DFT results

Crystal  Case  Theory  Remark  Result
a-HfO2 (6.7 OH/nm²)  reaction O-H* + Hf(NEtMe)4 → O-Hf(NEtMe)3* + HNEtMe (Hf(NEtMe)4 = tetrakis(ethylmethylamido)hafnium) at a full inhibitor layer of bis(dimethylamino)dimethylsilane (bound by SiMe2(NMe2)2 + H* → SiC4H12N* + C2H7N; 1.7 per nm²), A = 1.19 nm² per cell  r2SCAN+rVV10  not checked against measurements; a surface atom is drawn up, over an unknown barrier; an unconfirmed saddle; one patch of a glass that a learned potential made  energy of the transition state with respect to the separated reactants 0.76 eV; TS energy on the inhibited surface relative to that on the uninhibited surface, each at its best site 2.92 eV
bare Cu(111)  reaction [C4H9S]* + SiH(NMe2)3 → NMe2* + [C4H9S]SiH(NMe2)2 (SiH(NMe2)3 = tris(dimethylamino)silane) at a full inhibitor layer of butanethiol (bound by BuSH → C4H9S* + ½ H2; 6.1 per nm²), 1.48 nm² cell  r2SCAN+rVV10  not checked against measurements; a surface atom is drawn up, over an unknown barrier; an inhibitor lifts off the surface, over an unknown barrier; from a constrained structure, not a true saddle  energy of the transition state with respect to the separated reactants 5.10 eV; activation energy E_a referenced to the adsorbed state 5.52 eV
pristine W(110)  reaction Ta(NtBu)(NMe2)3 → Ta(NtBu)(NMe2)2* + NMe2* (Ta(NtBu)(NMe2)3 = (tert-butylimido)tris(dimethylamido)tantalum) at a full inhibitor layer of aniline (bound by aniline → C6H6N* + ½ H2; 2.7 per nm²), less one molecule per cell,, A = 1.48 nm² per cell  optB88-vdW//r2SCAN+rVV10  not checked against measurements  energy of the transition state with respect to the separated reactants -0.18 eV; TS energy on the inhibited surface relative to that on the uninhibited surface, each at its best site 3.54 eV; E(adsorbed products) − E(separated reactants) -0.94 eV
bare Ru(0001)  reaction RuO4 → RuO3* + O* at a full inhibitor layer of butyltrihydroxysilane (bound by Si(nBu)(OH)3 → SiC4H11O3* + ½ H2; 5.1 per nm²), 1.57 nm² cell  rev-vdW-DF2//r2SCAN+rVV10  not checked against measurements; from a constrained structure, not a true saddle  energy of the transition state with respect to the separated reactants -2.36 eV; TS energy on the inhibited surface relative to that on the uninhibited surface, each at its best site 2.18 eV
clean (100) surface of TiN  reaction Ru(EtCp)(NC4H4) → Ru(EtCp)* + NC4H4* (Ru(EtCp)(NC4H4) = (ethylcyclopentadienyl)(pyrrolyl)ruthenium) at a full inhibitor layer of butanethiol (bound by BuSH → C4H9S* + ½ H2; 5.6 per nm²), less one molecule per cell,, A = 1.78 nm² per cell  optB88-vdW//r2SCAN+rVV10  not checked against measurements; from a constrained structure, not a true saddle; the reference layer relaxed to a lower form  energy of the transition state with respect to the separated reactants 3.77 eV; activation energy E_a referenced to the adsorbed state 4.50 eV; TS energy on the inhibited surface relative to that on the uninhibited surface, each at its best site 4.37 eV
amorphous SiO2 with 4.1 OH per nm²  reaction [C7H5O2]* + MoO2Cl2 → Cl* + [C7H5O2]MoO2Cl at a full inhibitor layer of benzoic acid (bound by PhCOOH + OH* → C7H5O2* + H2O; 3.4 per nm²), less one molecule per cell,, 1.45 nm² cell  rev-vdW-DF2//r2SCAN+rVV10  not checked against measurements; a higher saddle may lie on the way; from a constrained structure, not a true saddle; one patch of a glass that a learned potential made; the slab has a lower form  energy of the transition state with respect to the separated reactants 0.47 eV; activation energy E_a referenced to the adsorbed state 1.26 eV